First-principles data

compound & case & functional & remark & result \\
\hline
amorphous In-Zn-O with In:Zn = 2:1 & In atom (bonded to 4 O; 3.82 Å from the defect) at an O vacancy with one H 2.7 Å away (charge -1; as H on metal; the missing O was bonded to 3 In and 1 Zn; the metals nearest to the vacant site are In at 1.5 Å, In at 2.1 Å, Zn at 2.2 Å, In at 2.4 Å and In at 3.7 Å) & LAK on r2SCAN geometries & such values missed their lab check, which had only other elements; a learned potential made the glass; it may ionize in a larger cell; metals trap two of the electrons, and in HSE06 such forms are almost never as stable as charge +1; the sign means little, as η is near 1 & C_Q(¹¹⁵In) -245 MHz \\
amorphous mixed oxide of indium, gallium and zinc in the atomic proportions 1:1:2 & In atom (bonded to 5 O; to 6 O without the defect; 2.31 Å from the defect) at an O vacancy (charge +2; the missing O was bonded to 2 In and 2 Zn; nearest metals Zn at 2.3 Å, In at 2.3 Å, In at 2.4 Å, Zn at 2.9 Å and Zn at 3.2 Å) & HSE06 on r2SCAN geometries & such values missed their lab check, which had only other elements; a learned potential made the glass; includes a lasting rearrangement of the glass & C_Q(¹¹⁵In) -318 MHz \\
amorphous In-Ga-O with In:Ga = 3:1 & In atom (bonded to 6 O at 2.08 to 2.35 Å), undefected host, quenched structure no. 5 & DFT (r2SCAN) & such values missed their lab check, which had only other elements; a learned potential made the glass & C_Q(¹¹⁵In) -171 MHz; EFG asymmetry parameter η 0.41 \\
amorphous In-Ga-O with In:Ga = 2:1 & In atom (bonded to 5 O; 3.95 Å from the defect) at interstitial H (charge +1; as a hydroxyl; nearest metals In at 2.4 Å, In at 2.4 Å, In at 2.7 Å, Ga at 2.7 Å and Ga at 2.9 Å) & LAK on r2SCAN geometries & such values missed their lab check, which had only other elements; a learned potential made the glass; the sign means little, as η is near 1 & C_Q(¹¹⁵In) 191 MHz \\
amorphous In-Ga-Zn oxide (In:Ga:Zn = 4:1:1) & In atom (bonded to 6 O and 1 H; to 6 O without the defect; 2.35 Å from the defect) at interstitial H (charge -1; as H on metal; nearest metals Zn at 1.6 Å, In at 2.4 Å, Ga at 2.9 Å, In at 3.0 Å and In at 3.0 Å) & LAK on r2SCAN geometries & such values missed their lab check, which had only other elements; a learned potential made the glass; usually not the lowest form at this charge & C_Q(¹¹⁵In) 260 MHz \\
amorphous In2O3 & In atom (bonded to 5 O; 3.80 Å from the defect) at an O vacancy holding one H (charge +1; as H on metal; the missing O was bonded to 4 In; nearest metals In at 2.3 Å, In at 2.4 Å, In at 2.5 Å, In at 2.5 Å and In at 3.0 Å) & LAK on r2SCAN geometries & such values missed their lab check, which had only other elements; a learned potential made the glass & C_Q(¹¹⁵In) 186 MHz \\
amorphous mixed oxide of indium, gallium and zinc in the atomic proportions 2:3:1 & In atom (bonded to 6 O; 3.72 Å from the defect) at an O vacancy holding one H (charge +1; as H on metal; the missing O was bonded to 2 In and 2 Ga; nearest metals Ga at 1.9 Å, In at 2.3 Å, Ga at 2.5 Å, In at 2.8 Å and Ga at 3.6 Å) & HSE06 on r2SCAN geometries & such values missed their lab check, which had only other elements; a learned potential made the glass & C_Q(¹¹⁵In) -279 MHz \\
amorphous In-Ga-O with In:Ga = 1:2 & In atom (bonded to 6 O at 2.11 to 2.29 Å) (the lower in coupling of 2 such), undefected host, quenched structure no. 5 & HSE06 on r2SCAN geometries & such values missed their lab check, which had only other elements; a learned potential made the glass & C_Q(¹¹⁵In) -139 MHz \\
amorphous mixed oxide of indium, gallium and zinc in the atomic proportions 3:1:1 & In atom (bonded to 6 O; 3.75 Å from the defect) at an O vacancy holding one H (charge +1; as H on metal; the missing O was bonded to 2 In and 2 Zn; nearest metals Zn at 1.9 Å, Zn at 1.9 Å, In at 2.1 Å, In at 2.5 Å and Zn at 3.7 Å) & HSE06 on r2SCAN geometries & such values missed their lab check, which had only other elements; a learned potential made the glass; the sign means little, as η is near 1 & C_Q(¹¹⁵In) 109 MHz \\
amorphous In-Zn oxide (In:Zn = 5:1) & In atom (bonded to 5 O; 2.70 Å from the defect) at an O vacancy with one H 2.3 Å away (charge -1; as H on metal; the missing O was bonded to 1 In and 2 Zn; the metals nearest to the vacant site are Zn at 1.5 Å, Zn at 1.6 Å, In at 1.8 Å, In at 3.0 Å and In at 3.7 Å) & HSE06 on r2SCAN geometries & such values missed their lab check, which had only other elements; a learned potential made the glass; it may ionize in a larger cell; metals trap two of the electrons, and in HSE06 such forms are almost never as stable as charge +1 & C_Q(¹¹⁵In) 237 MHz \\
amorphous In-Zn-O with In:Zn = 1:5 & In atom (with a share of the trapped electrons; neighbours O at 2.13, 2.22, 2.29 and 2.34 Å; nearest metal Zn at 2.55 Å; 1.93 Å from the defect) at an O vacancy with one H 4.0 Å away (charge -1; as H on metal; the missing O was bonded to 4 Zn; the metals nearest to the vacant site are In at 1.9 Å, Zn at 2.0 Å, Zn at 2.0 Å, Zn at 2.0 Å and In at 3.2 Å) & LAK on r2SCAN geometries & such values missed their lab check, which had only other elements; a learned potential made the glass; it may ionize in a larger cell; metals trap two of the electrons, and in HSE06 such forms are almost never as stable as charge +1 & C_Q(¹¹⁵In) -391 MHz; EFG asymmetry parameter η 0.45 \\
amorphous mixed oxide of indium, gallium and zinc in the atomic proportions 3:2:1 & In atom (bonded to 6 O at 2.11 to 2.45 Å), undefected host, quenched structure no. 7 & DFT (r2SCAN) & such values missed their lab check, which had only other elements; a learned potential made the glass & C_Q(¹¹⁵In) 94 MHz; EFG asymmetry parameter η 0.41 \\
amorphous In-Zn-O with In:Zn = 1:2 & In atom (bonded to 4 O; to 5 O without the defect; 2.84 Å from the defect) at an O vacancy (charge 0; the missing O was bonded to 1 In and 3 Zn; nearest metals Zn at 1.5 Å, Zn at 1.7 Å, Zn at 1.8 Å, In at 2.8 Å and In at 2.9 Å) & DFT (r2SCAN) & such values missed their lab check, which had only other elements; a learned potential made the glass; the sign means little, as η is near 1 & C_Q(¹¹⁵In) -88 MHz; EFG asymmetry parameter η 0.97 \\
amorphous mixed oxide of indium, gallium and zinc in the atomic proportions 2:1:2 & In atom (bonded to 5 O; 3.04 Å from the defect) at interstitial H (charge -1; as a hydroxyl; nearest metals Zn at 2.4 Å, In at 2.5 Å, Zn at 2.6 Å, Zn at 3.0 Å and In at 3.0 Å) & LAK on r2SCAN geometries & such values missed their lab check, which had only other elements; a learned potential made the glass; it may ionize in a larger cell; metals trap two of the electrons, and in HSE06 such forms are almost never as stable as charge +1; includes a lasting rearrangement of the glass & C_Q(¹¹⁵In) 190 MHz \\
amorphous In-Ga-O with In:Ga = 1:5 & In atom (bonded to 6 O at 2.06 to 2.39 Å), undefected host, quenched structure no. 4 & HSE06 on r2SCAN geometries & such values missed their lab check, which had only other elements; a learned potential made the glass; the sign means little, as η is near 1 & C_Q(¹¹⁵In) -211 MHz \\
amorphous In-Ga-O with In:Ga = 1:1 & In atom (bonded to 5 O at 2.06 to 2.23 Å), undefected host, quenched structure no. 6 & DFT (r2SCAN) & such values missed their lab check, which had only other elements; a learned potential made the glass & C_Q(¹¹⁵In) 352 MHz; EFG asymmetry parameter η 0.25 \\
InGaZnO$_4$ (amorphous, quench rate = 3 K/ps) & In atom (neighbours O at 2.11, 2.14, 2.18 and 2.27 Å; H at 1.76 Å; nearest metal Zn at 2.91 Å; 1.76 Å from the defect) at an O vacancy holding two H (charge 0; as two H on metals; the missing O was bonded to 2 In and 2 Zn; nearest metals In at 2.0 Å, Zn at 2.0 Å, Zn at 2.2 Å, In at 2.7 Å and Ga at 3.3 Å) & LAK on r2SCAN geometries & such values missed their lab check, which had only other elements; a learned potential made the glass; the sign means little, as η is near 1 & C_Q(¹¹⁵In) 382 MHz; EFG asymmetry parameter η 0.94 \\
amorphous mixed oxide of indium, gallium and zinc in the atomic proportions 10:1:1 & In atom (bonded to 6 O; 3.32 Å from the defect) at interstitial H (charge +1; as a hydroxyl; nearest metals In at 2.6 Å, Ga at 2.7 Å, In at 2.7 Å, In at 3.3 Å and In at 3.4 Å) & DFT (r2SCAN) & such values missed their lab check, which had only other elements; a learned potential made the glass; includes a lasting rearrangement of the glass; the sign means little, as η is near 1 & C_Q(¹¹⁵In) -204 MHz; EFG asymmetry parameter η 0.97 \\